Mo in Im-3m, I interstitial (I_i), lowest-energy site, I coordinated by 9 Mo, host Mo pushed off lattice sites; DFT (r2SCAN); q_Bader(I) -0.60 e; Bader atomic volume of iodine 18.6 Å^3
hydroxyl-covered anatase TiO2(001) with a terminal OH density of 4.7 × 10¹⁴ cm⁻², I atom (bonded to Hf) of intact adsorbed HfI4, surface coverage 0.78 nm⁻²; r²SCAN on r²SCAN+rVV10 geometries (remark: the real surface's full reconstruction is left out); ground-state Bader charge of I -0.55 e; net Bader charge of the core-ionized iodine atom, core-hole charge included 0.12 e; increase in the adsorbate's Bader electron population with the core hole (an overestimate of the charge transfer) 0.25
hydroxylated monoclinic HfO2(-111) surface (2.3 terminal OH/nm², 2.3 bridging OH/nm²), I atom (bonded to Si, and to Hf of the surface) of intact adsorbed SiI4, surface coverage 0.76 nm⁻²; r²SCAN on r²SCAN+rVV10 geometries (remark: partly dissociated, with a bond stretched by over 18%; at best metastable, as a reacted form is lower); ground-state Bader charge of I -0.51 e; net Bader charge of the core-ionized iodine atom, core-hole charge included 0.08 e; increase in the adsorbate's Bader electron population with the core hole (an overestimate of the charge transfer) 0.16